Within LDA, the TiC/AlN/GaN heterostructure at +0% strain with 12 monolayers of AlN and In in atomic layer 2 of the channel (remark: planes in order from the GaN) is found to have a sheet electron density of 21.7 10¹²/cm², a mean barrier height ⟨Φ_B⟩ of 2.22 eV, a minimum nitride-plane buckling of 0.55 Å, a 2DEG depth of 3.46 Å and a sub-band separation of 0.840 eV.

Within LDA, +0%-strained GaN heterostructure with nitride monolayers ordered Al–Ga–Al–Al–Al–Al, a top layer of NbN and indium in plane 2 of the channel (remark: planes in order from the GaN) is found to have a sheet electron density of 6.38 10¹²/cm², a mean barrier height ⟨Φ_B⟩ of 1.42 eV, a minimum nitride-plane buckling of 0.55 Å, a 2DEG depth of 3.28 Å and a sub-band separation of 0.844 eV.